Simulation summary

Compound & System & Method & Remark & Ground-state partial charge on Ru from Bader analysis [e] & Final-state Bader charge of Ru, including the core-hole charge [e] \\
\hline
clean Ru(0001) & surface Ru atom (bonded to 9 Ru, and to Si of the adsorbate; level with the adsorbate-free surface's top heavy atom) beside the adsorbed product of the step SiH3(NiPr2) → SiH3* + NiPr2*, 0.99 nm⁻² coverage & r²SCAN on r²SCAN+rVV10 geometries & the product may have lower forms & -0.30 & -0.57 \\